## Hg$_{6}$SSe$_{2}$Te$_{3}$ (Pmm2, #25)
PBEsol results
theoretical density: 7.932 g cm⁻³
average nearest-neighbor distance: 2.673 Å
unit-cell parameter a: 4.452 Å
cell parameter along the b axis: 13.37 Å
cell parameter along the c axis: 6.246 Å
average distance from the Hg site to its 4 nearest neighbors: 2.723 Å

## In$_{3}$Al$_{2}$NSb$_{4}$ (C2, #5)
r2SCAN results
theoretical density: 5.478 g cm⁻³
average nearest-neighbor distance: 2.386 Å
unit-cell parameter a: 13.22 Å
cell parameter along the b axis: 6.046 Å
cell parameter along the c axis: 9.477 Å
lattice angle β of the conventional cell: 134.0 °

## HfTaSnS$_{6}$ (P3m1, #156)
r2SCAN+D3(BJ) results
theoretical density: 5.766 g cm⁻³
average nearest-neighbor distance: 2.520 Å
unit-cell parameter a: 3.550 Å
cell parameter along the c axis: 17.69 Å
average distance from the S site to its 3 nearest neighbors: 2.520 Å

## TiNbAlC (P$\bar{6}$m2, #187)
r2SCAN results
theoretical density: 5.248 g cm⁻³
average nearest-neighbor distance: 2.328 Å
unit-cell parameter a: 3.079 Å
cell parameter along the c axis: 27.72 Å

## SrScAgTe$_{3}$ (C2/m, #12)
r2SCAN results
theoretical density: 5.699 g cm⁻³
average nearest-neighbor distance: 2.939 Å
unit-cell parameter a: 19.20 Å
cell parameter along the b axis: 4.316 Å
cell parameter along the c axis: 8.970 Å
lattice angle β of the conventional cell: 102.2 °

## Ni$_{2}$PtAl$_{5}$ (Imm2, #44)
r2SCAN results
theoretical density: 6.951 g cm⁻³
average nearest-neighbor distance: 2.597 Å
unit-cell parameter a: 3.686 Å
cell parameter along the b axis: 3.714 Å
cell parameter along the c axis: 15.61 Å
average distance from the Pt site to its 12 nearest neighbors: 2.703 Å

## Ir$_{2}$Ni$_{4}$Al$_{2}$C (P4/mmm, #123)
r2SCAN results
theoretical density: 10.81 g cm⁻³
average nearest-neighbor distance: 2.183 Å
unit-cell parameter a: 3.733 Å
cell parameter along the c axis: 7.556 Å
average distance from the Al site to its 12 nearest neighbors: 2.653 Å

## Zn$_{4}$P$_{2}$ClI (R$\bar{3}$m, #166)
r2SCAN results
theoretical density: 5.150 g cm⁻³
average nearest-neighbor distance: 2.590 Å
unit-cell parameter a: 3.788 Å
cell parameter along the c axis: 37.81 Å
average distance from the Zn site to its first coordination shell: 2.602 Å

## CoGe2 (C2/m)
PBEsol results
theoretical density: 8.032 g cm⁻³
average nearest-neighbor distance: 2.391 Å
unit-cell parameter a: 8.370 Å
cell parameter along the b axis: 3.338 Å
cell parameter along the c axis: 7.006 Å
lattice angle β of the conventional cell: 120.4 °
experiment: CoGe2 (face-centered orthorhombic): density 7.5 g/cm³

## Hf$_{5}$C$_{3}$P$_{2}$ (R$\bar{3}$m, #166)
r2SCAN results
theoretical density: 11.26 g cm⁻³
average nearest-neighbor distance: 2.378 Å
unit-cell parameter a: 3.394 Å
cell parameter along the c axis: 43.92 Å
average distance from the Hf site to its first coordination shell: 2.335 Å

## Nb$_{3}$Mn$_{2}$Pd (P4/mmm, #123)
PBEsol results
theoretical density: 9.362 g cm⁻³
average nearest-neighbor distance: 2.637 Å
unit-cell parameter a: 2.944 Å
cell parameter along the c axis: 10.13 Å
average distance from the Nb site to its first coordination shell: 2.803 Å

## HfNi6Zn (P-6m2)
PBEsol results
theoretical density: 10.53 g cm⁻³
average nearest-neighbor distance: 2.487 Å
unit-cell parameter a: 5.145 Å
cell parameter along the c axis: 4.101 Å
average distance from the Hf site to its 12 nearest neighbors: 2.578 Å

## CuIn2PtO6 (R3)
PBEsol results
theoretical density: 8.381 g cm⁻³
average nearest-neighbor distance: 2.046 Å
unit-cell parameter a: 5.363 Å
cell parameter along the c axis: 13.94 Å
average distance from the In site to its 6 nearest neighbors: 2.195 Å

## lutetium oxyfluoride (R$\bar{3}$m, #166)
PBEsol results
theoretical density: 9.424 g cm⁻³
average nearest-neighbor distance: 2.269 Å
unit-cell parameter a: 3.716 Å
cell parameter along the c axis: 18.56 Å
average distance from the Lu site to its 8 nearest neighbors: 2.300 Å
experiment: a = 3.718, c = 18.52 Å (rhombohedral, hexagonal axes)

## cerium oxyfluoride (P4/nmm, #129)
PBEsol results
theoretical density: 7.503 g cm⁻³
average nearest-neighbor distance: 2.346 Å
unit-cell parameter a: 3.509 Å
cell parameter along the c axis: 6.295 Å
average distance from the O site to its 13 nearest neighbors: 2.775 Å

## GaSH (Amm2)
HSE06+D3 results
theoretical density: 2.841 g cm⁻³
average nearest-neighbor distance: 1.753 Å
unit-cell parameter a: 3.478 Å
cell parameter along the b axis: 6.188 Å
cell parameter along the c axis: 5.583 Å
average distance from the H site to its first coordination shell: 1.530 Å

## Fe$_{3}$Mn$_{2}$ (I4/mmm, #139)
PBEsol results
theoretical density: 8.581 g cm⁻³
average nearest-neighbor distance: 2.390 Å
unit-cell parameter a: 2.756 Å
cell parameter along the c axis: 14.13 Å
average distance from the Mn site to its 8 nearest neighbors: 2.400 Å

## In$_{2}$B$_{2}$As$_{3}$P (Fmm2, #42)
r2SCAN results
theoretical density: 5.349 g cm⁻³
average nearest-neighbor distance: 2.222 Å
unit-cell parameter a: 7.385 Å
cell parameter along the b axis: 7.460 Å
cell parameter along the c axis: 11.43 Å
average distance from the P site to its 2 nearest neighbors: 2.061 Å

## K$_{2}$CdSi (Cmcm, #63)
r2SCAN results
theoretical density: 2.740 g cm⁻³
average nearest-neighbor distance: 3.059 Å
unit-cell parameter a: 10.48 Å
cell parameter along the b axis: 8.095 Å
cell parameter along the c axis: 6.247 Å
average distance from the Si site to its 2 nearest neighbors: 2.554 Å

## Ta$_{6}$HfRu (Cmmm, #65)
r2SCAN results
theoretical density: 15.91 g cm⁻³
average nearest-neighbor distance: 2.815 Å

## Sr$_{3}$GeH$_{2}$ (Cmcm, #63)
HSE06 results
theoretical density: 3.654 g cm⁻³
average nearest-neighbor distance: 2.575 Å
unit-cell parameter a: 9.424 Å
cell parameter along the b axis: 12.46 Å
cell parameter along the c axis: 5.224 Å
average distance from the Ge site to its 8 nearest neighbors: 3.441 Å

## zinc pyroarsenate (P$\bar{1}$, #2)
r2SCAN results
theoretical density: 4.934 g cm⁻³
average nearest-neighbor distance: 1.742 Å
unit-cell parameter a: 4.831 Å
cell parameter along the b axis: 5.490 Å
cell parameter along the c axis: 10.62 Å
average distance from the Zn site to its first coordination shell: 2.086 Å

## Sr$_{2}$Fe$_{3}$O$_{5}$ (Cmmm, #65)
r2SCAN results
theoretical density: 5.107 g cm⁻³
average nearest-neighbor distance: 2.100 Å
unit-cell parameter a: 3.977 Å
cell parameter along the b axis: 19.70 Å
cell parameter along the c axis: 3.509 Å
average distance from the Fe site to its 4 nearest neighbors: 1.979 Å

## Ge$_{2}$SnS$_{3}$Se$_{3}$ (P3m1, #156)
r2SCAN+rVV10 results
theoretical density: 4.898 g cm⁻³
average nearest-neighbor distance: 2.534 Å
unit-cell parameter a: 3.589 Å
cell parameter along the c axis: 18.15 Å
average distance from the Ge site to its 6 nearest neighbors: 2.532 Å

## HfZr$_{2}$Pt$_{4}$Ge$_{4}$ (Immm, #71)
r2SCAN results
theoretical density: 12.61 g cm⁻³
average nearest-neighbor distance: 2.578 Å
unit-cell parameter a: 4.092 Å
cell parameter along the b axis: 6.894 Å
cell parameter along the c axis: 13.37 Å
average distance from the Pt site to its 10 nearest neighbors: 2.776 Å

## Mg$_{3}$Au$_{4}$Ga (P4/mmm, #123)
PBEsol results
theoretical density: 11.26 g cm⁻³
average nearest-neighbor distance: 2.811 Å
unit-cell parameter a: 3.288 Å
cell parameter along the c axis: 12.69 Å
average distance from the Au site to its first coordination shell: 2.931 Å

## BaSiF6 (R-3)
r2SCAN results
theoretical density: 4.304 g cm⁻³
average nearest-neighbor distance: 1.827 Å
unit-cell parameter a: 5.145 Å
cell parameter along the c axis: 14.11 Å
average distance from the Ba site to its 6 nearest neighbors: 2.757 Å
experiment: BaSiF6 (rhombohedral, R-3m): density 4.29 g/cm³

## Cd$_{2}$SnGeBi$_{4}$ (Ama2, #40)
r2SCAN results
theoretical density: 7.059 g cm⁻³
average nearest-neighbor distance: 2.821 Å
unit-cell parameter a: 9.452 Å
cell parameter along the b axis: 9.411 Å
cell parameter along the c axis: 13.24 Å
average distance from the Bi site to its 4 nearest neighbors: 2.883 Å

## HfZr$_{2}$Pt$_{4}$Bi$_{4}$ (C2, #5)
r2SCAN results
theoretical density: 12.14 g cm⁻³
average nearest-neighbor distance: 2.751 Å

## In$_{3}$TeS$_{2}$ (P$\bar{3}$m1, #164)
r2SCAN+D3(BJ) results
theoretical density: 5.935 g cm⁻³
average nearest-neighbor distance: 2.768 Å
unit-cell parameter a: 4.010 Å
cell parameter along the c axis: 21.54 Å
average distance from the In site to its first coordination shell: 2.866 Å

## CuSnZn$_{2}$O$_{4}$ (Imm2, #44)
rev-vdW-DF2 results
theoretical density: 4.954 g cm⁻³
average nearest-neighbor distance: 2.010 Å
unit-cell parameter a: 5.542 Å
cell parameter along the b axis: 5.545 Å
cell parameter along the c axis: 8.224 Å
average distance from the Cu site to its 4 nearest neighbors: 1.963 Å

## Ba2SrCaP2O (Cmme)
HSE06 results
theoretical density: 4.217 g cm⁻³
average nearest-neighbor distance: 2.739 Å
unit-cell parameter a: 6.718 Å
cell parameter along the b axis: 16.72 Å
cell parameter along the c axis: 6.736 Å